Calculated properties

Ga₃Fe₆Co₃O₁₆ in Pm, no. 6 was studied in r2SCAN+U, where its largest atomic magnetic moment equals 3.98 Bohr magnetons, its J_s equals 1.26 T and its FM stabilisation energy against the most favourable competing order equals -33 meV per magnetic atom.